Computed values

compound & symmetry & case & method & avg. NN distance r$_{NN}$ [Å] & distance between the top and bottom atomic planes of the slab [Å] & minimum atomic pair distance r$_{min}$ [Å] \\
\hline
Li2AgAsS4 & I-42m & (100) surface, 5.5 Å film & DFT-HSE06 & 2.229 & 5.359 & 2.104 \\